DFT results

When O_i near the o-Hf0.5Zr0.5O2(100)/a-SiO2 interface (0.8 Å into amorphous SiO2 from interface 2, bonded to 1 O + 1 Si at charge +2 and to 1 Hf + 2 Si at charge -2) is calculated with HSE06 (remark: one site in one model; a metastable level; this method missed its lab check), the transition level above valence band of orthorhombic Hf0.5Zr0.5O2 (0/-1) is 3.36 eV, the transition level below conduction band of orthorhombic Hf0.5Zr0.5O2 (0/-1) is 2.20 eV, the transition level above valence band of amorphous SiO2 (0/-1) is 3.84 eV and the transition level below conduction band of amorphous SiO2 (0/-1) is 3.64 eV. We ran HSE06 on an O vacancy near the interface of orthorhombic Hf0.5Zr0.5O2(100) on amorphous Al2O3 (2.3 Å into the amorphous Al2O3 from interface 1, at a site bonded to 3 Al) (remark: one site in one model; a metastable level; a lower structure may be missing; this method missed its lab check) and found that its transition level above valence band of orthorhombic Hf0.5Zr0.5O2 (+2/+1) is 4.59 eV, its transition level below conduction band of orthorhombic Hf0.5Zr0.5O2 (+2/+1) is 0.98 eV, its transition level above valence band of amorphous Al2O3 (+2/+1) is 4.17 eV and its transition level below conduction band of amorphous Al2O3 (+2/+1) is 1.26 eV.